Simulation summary

Calculations on MgScNS (P4/mmm) with PET-OMat-S+D3(BJ) (machine-learned potential) yield a mean atomic volume of 14 Å³ per atom.

With r²SCAN, we obtain for germanous oxide (GeO) (Fm-3m) a theoretical E_g of 0.0 eV.

Calculations on Na2Ni2PdSe4 (C2/m) with r²SCAN yield a density of 5.055 g/cm3, a nearest-neighbor distance averaged over all atoms of 2.502 angstrom, a lattice parameter along the a axis of 5.907 angstrom, a length of lattice vector b of 12.10 angstrom, a lattice constant c of 5.745 angstrom and a lattice angle β of the conventional cell of 110.5 degrees.

Calculations on SrCu5 (F-43m) with mBEEF yield a DOS within ~0.2 eV of E_F of 0.555 states/eV per atom.